indium zinc oxide (amorphous, 5 In per 1 Zn), O atom (bonded to 3 In; to 3 In and 1 Zn without the defect; 1.59 Å from the defect) at interstitial H (charge +1; as a hydroxyl; nearest metals In at 2.6 Å, In at 2.6 Å, In at 2.6 Å, In at 2.8 Å and Zn at 2.8 Å) | LAK on r2SCAN geometries (remark: such values missed their lab check; a learned potential made the glass; includes a lasting rearrangement of the glass) | ¹⁷O quadrupole coupling constant (C_Q): -2.42 MHz
gallium zinc oxide (amorphous, 1 Ga per 5 Zn), O atom (bonded to 1 Ga and 2 Zn at 1.81 to 1.93 Å), pristine, quenched model 7 | r2SCAN with semicore states (remark: such values missed their lab check; a learned potential made the glass) | ¹⁷O quadrupole coupling constant (C_Q): 3.82 MHz
gaseous GeH2(NHMe2), name: (dimethylamine)dihydridogermanium | binary-encounter-Bethe (BEB) theory on G0W0 levels//ωB97X-D3(BJ) (remark: not checked against measurements) | electron-impact TICS at 8 eV: 0.0987 Å² | electron-impact TICS at 10 eV: 0.913 Å² | electron-impact TICS at 12 eV: 2.00 Å² | electron-impact TICS at 15 eV: 3.64 Å² | electron-impact TICS at 20 eV: 6.73 Å² | electron-impact TICS at 30 eV: 10.8 Å²
α-cristobalite SiO2(101) with 4.9 single silanols per nm², band of the bend of OH bonded to Si and Ta (mixed with the Si-O stretch of OH bonded to Si and Ta; motion of the slab's own bonds; one mode per cell) at the reacting site before the step Ta-O-H* + HfCl4 → Ta-O-HfCl3* + HCl (earlier: TaCl5 binds at O-H and loses Cl as HCl, then H2O replaces the grafted group's Cl with OH, releasing HCl (four times)), 1.6 nm² cell | r2SCAN+rVV10 | contribution of the assigned motion to the band: 49 %
amorphous indium gallium zinc oxide with an atomic ratio of In:Ga:Zn = 3:1:1, In atom (bonded to 6 O; 3.04 Å from the defect) at interstitial H (charge +1; as a hydroxyl; nearest metals Ga at 2.4 Å, In at 2.6 Å, In at 2.7 Å, Zn at 2.8 Å and In at 3.0 Å) | LAK on r2SCAN geometries (remark: such values missed their lab check, which had only other elements; a learned potential made the glass) | QCC C_Q for In-115: 173 MHz
amorphous In-Ga-Zn oxide (In:Ga:Zn = 3:2:1), O atom (bonded to 3 In and 1 Ga at 2.00 to 2.19 Å), defect-free, quenched sample 6 | r2SCAN with semicore states (remark: such values missed their lab check; a learned potential made the glass; the sign means little, as η is near 1) | ¹⁷O quadrupole coupling constant (C_Q): 3.24 MHz
amorphous InGaZnO4 with 6.9 OH per nm², C atom (bonded to N and 3 C; C-N 1.52 Å, C-C 1.53 Å) of intact adsorbed SiH2(NHtBu)2, coverage 0.43 per nm² | PBEsol ΔSCF on r2SCAN+rVV10 geometries (remark: not checked against measurements; one small patch, and a learned potential made the glass; the surface is metastable, as it has a lower form; a bond of the surface opens) | core-level C 1s binding-energy shift (relative to C bonded to N and 3 C in gaseous SiH2(NHtBu)2): -0.47 eV
CH2OH adsorbed on Ru(10-15) precovered with 1.2 dmbd per nm², 1.69 nm² cell, dmbd: 2,3-dimethylbutadiene | r2SCAN+rVV10//rev-vdW-DF2 (remark: the same calculation in rev-vdW-DF2 missed its lab check on clean surfaces; the clean surface's cell may differ in width) | shift in adsorption energy vs. the clean surface (positive if weaker): 0.02 eV
zinc-blende Si0.5Ge0.5, Fe_Si defect, an ordered alloy, charge -2, spin 2, about Td symmetry, nucleus: Si with 4 Ge at 2.38 to 2.40 Å, 3.94 Å from the atom with the most spin, mean of 12 alike | r2SCAN on HSE06 geometries (remark: rough, as it's sensitive to the k-mesh; the isotropic part lacks core polarization) | Si-29 contact hyperfine constant: -6.70 MHz | A_dip(²⁹Si) (A∥ = A_iso + 2A_dip): -1.00 MHz
gaseous Si(OH)(OEt)3, name: triethoxy(hydroxy)silane | binary-encounter-Bethe (BEB) theory on G0W0 levels//ωB97X-D3(BJ) (remark: not checked against measurements) | electron-impact TICS at 12 eV: 0.366 Å² | electron-impact TICS at 15 eV: 2.51 Å² | electron-impact TICS at 20 eV: 8.16 Å² | electron-impact TICS at 30 eV: 17.1 Å² | electron-impact TICS at 50 eV: 25.0 Å² | electron-impact TICS at 70 eV: 27.1 Å²
H/Zn(0001) (single adatom) | DFT-PBEsol (remark: the same calculation in r2SCAN+rVV10 missed its lab check on barriers) | lowest-barrier direction's hop activation energy: 0.072 eV
AlN(0001), with OH on three in four of the top Al atoms and H2O on the rest, recoil ejection of N from the surface, kick along the outward normal to the N atom, which has 4 N-Al bonds to the surface and lies 2.87 Å below the highest atom, 1.00 nm² cell at 0 K, one trajectory after a recoil of 16.32 eV | r2SCAN molecular dynamics | magnetization integrated over the atomic spheres of the N at 41.99 fs: 1.62 μ_B | magnetization integrated over the atomic spheres of the N at 52.49 fs: 1.70 μ_B | magnetization integrated over the atomic spheres of the N at 62.86 fs: 1.78 μ_B | magnetization integrated over the atomic spheres of the N at 74.76 fs: 1.87 μ_B | magnetization integrated over the atomic spheres of the N at 85.64 fs: 1.88 μ_B
4H-SiC, Sc_Si defect, 4H polytype, charge 0, spin 1/2, on the quasi-cubic site of Si, about Cs symmetry, nucleus: Si with 4 C at 1.87 to 1.88 Å, 1.87 Å from the atom with the most spin, mean of 3 alike | r2SCAN on HSE06 geometries | spin density integrated over the atom's Voronoi cell: 0.000 electrons
zinc-blende BP (space group F-43m), interstitial Mn | DD-RSH-CAM (remark: a lower state may be missing; this method missed its lab check on levels) | free-to-bound emission linewidth at room temperature (electron capture in charge state +2): 0.22 eV
Sn-on-Ga substitutional defect near the amorphous Al2O3/amorphous InGa3Zn2O8 heterointerface, 1.1 Å from interface 1 in a-InGa3Zn2O8, coordinated by 4 O | DFT-HSE06 (remark: one site in one model) | net magnetic moment (spin only) in charge state +1: 0.00 μ_B | shortest bond length of the Sn atom, to O, charge state +1: 1.978 angstrom | intrinsic atomic orbital charge, Sn atom, q = +1: 1.81 e
gaseous Sb2, name: diantimony | binary-encounter-Bethe (BEB) theory on G0W0 levels//ωB97X-D3(BJ) (remark: not checked against measurements) | electron energy at which the ionization cross section peaks: 44 eV
Ga1 P1, V_Ga–H_i complex, charge -1, spin 1/2, about Cs symmetry, nucleus: Ga with 4 P at 2.35 to 2.38 Å, 2.35 Å from the atom with the most spin, mean of 2 alike | r2SCAN on HSE06 geometries (remark: the isotropic part lacks core polarization; in a test radical the isotropic part was over 25% off the all-electron value) | A_iso(⁶⁹Ga): -35.7 MHz | axial hyperfine coupling constant b of ⁶⁹Ga (with A∥ = a + 2b): 2.79 MHz
amorphous indium gallium zinc oxide with an atomic ratio of In:Ga:Zn = 2:3:1, O atom (of a hydroxyl; neighbours Ga at 2.02 Å (which has 5 O), Ga at 2.06 Å (5 O), Zn at 2.06 Å (5 O); H at 0.985 Å; 0.98 Å from the defect) at interstitial H (charge +1; as a hydroxyl; nearest metals Ga at 2.6 Å, Zn at 2.6 Å, Ga at 2.6 Å, Ga at 2.9 Å and Ga at 3.3 Å), 1 eV broadening, energies calibrated against the measured ZnO peak | LAK with a full core hole on r2SCAN geometries (remark: not checked against measurements; a learned potential made the glass) | O K-edge σ_abs at peak 1 of 3: 1.39 Mb | X-ray absorption cross-section σ at the 2nd of 3 O K-edge peaks: 1.10 Mb | oxygen K-edge X-ray absorption cross section at peak 3 of 3: 0.79 Mb
non-crystalline Ga2O3, reaction Ga-O + H2 → Ga-H + H-O of one molecule with one Ga-O bond, single typical site: bond length 1.92 Å, Ga under attack with 5 O neighbors, departing O with 3 Ga neighbors and angles to the bond of 113° and 115° | r2SCAN+rVV10 (remark: a learned potential made the glass; reducing the cations instead may be far more favourable; a higher saddle may lie on the way) | zero-point energy correction to the transition-state energy relative to the free gas and the empty glass: 0.14 eV
Al(iPr-amd)I2 adsorbed on Al-terminated Ni2Al3(10-11), iPr-amd: N,N'-diisopropylacetamidinate | rev-vdW-DF2 (remark: some starts fell apart, so it may be short-lived) | shortest adsorbate-surface Al-Al bond length: 2.46 angstrom | shortest adsorbate-to-substrate C–Al bond distance: 2.10 angstrom | shortest adsorbate-to-substrate N–Al bond distance: 2.09 angstrom | shortest adsorbate-to-substrate I–Al bond distance: 2.79 angstrom | Al-C bond length of the adsorbed species: 2.49 angstrom | max. C-C bond length (adsorbate): 1.54 angstrom
gaseous InMe2(dmae), name: (2-dimethylaminoethoxo)dimethylindium | binary-encounter-Bethe (BEB) theory on Hartree-Fock orbitals with an ωB97M-V threshold (remark: this method missed its lab check) | maximum total electron ionization cross section σ_max: 23.5 Å²
AuAl2 (space group Fm-3m), Ir on Au's site | DFT-r2SCAN (remark: not checked against measurements) | heat of solution of iridium (references: bulk Ir and bulk Au): -1.11 eV
CCCCC on Al/Co-terminated CoAl(110) with 3.3 preadsorbed I atoms/nm², lateral cell area: 0.91 nm² | r2SCAN+rVV10//rev-vdW-DF2 (remark: the same calculation in rev-vdW-DF2 missed its lab check on clean surfaces; the slab's lower magnetic state isn't used) | ΔE_form (ref. CH4(g) and H2(g)): 10.00 eV | shift in adsorption energy vs. the clean surface (positive if weaker): 0.94 eV
Ga1 N1, Sc_Ga–V_Ga complex, charge -1, spin 1, about Cs symmetry, nucleus: Ga with 4 N at 1.92 to 1.96 Å, 1.92 Å from the atom with the most spin, mean of 2 alike | PBEsol on HSE06 geometries (remark: the isotropic part lacks core polarization) | A_iso(⁶⁹Ga): -41.9 MHz | axial hyperfine coupling constant b of ⁶⁹Ga (with A∥ = a + 2b): 0.61 MHz